Calculated properties

Q: What does r2SCAN meta-GGA give for rhombohedral HgCdSTe (R3m)?
A: The calculated E_gap is 0.0 eV.

Q: What does r2SCAN meta-GGA give for monoclinic ordered Hf0.5Zr2.5N2 (Pm)?
A: The calculated E_gap is 0.0 eV.